Computed values

interstitial C at the coincidence interface of NiAl(110) with Ru(0001), one solute atom per 0.93 nm², matched at 8:15 surface cells, rotated by 30°, Ru strained by -0.2% and -2.2% by r²SCAN (remark: not checked against measurements; an idealized interface, with no sites tried inside the Ru; the conductor would break within itself first) -> free-surface segregation energy from an interstitial site in bulk NiAl (negative if bound) (solute on the Ru fracture surface) -2.90 eV
interstitial N at the coincidence interface of NiAl(110) with two sheets of graphene, one solute atom per 1.04 nm², matched at 9:20 surface cells, rotated by 30°, graphene strained by 0.8% and -1.2% by r²SCAN+rVV10 (remark: not checked against measurements; an idealized interface, with no sites tried inside the graphene) -> E_FS^seg, bulk NiAl interstitial site to NiAl fracture surface (negative if bound) -1.77 eV